| formula | space group | method | E_f [eV per atom] |
|---|---|---|---|
| Na2Nb4O11 | Cc | r²SCAN | -2.81 |
| Bi2Sn2Se5 | P-3m1 | r2SCAN+rVV10 | -0.44 |
| CaLaPt2Si2 | P-3m1 | r²SCAN | -1.10 |
| ScNi2Zn10 | Cmcm | r²SCAN | -0.25 |
| LaZn2Ga2 | P4/nmm | r²SCAN | -0.57 |
| KUAu2Sb2 | P-3m1 | r2SCAN+rVV10 | -0.57 |
| Sc3Au4 | I4/mmm | r²SCAN | -0.78 |
| CaZnOS | Cmc2_1 | r²SCAN | -2.08 |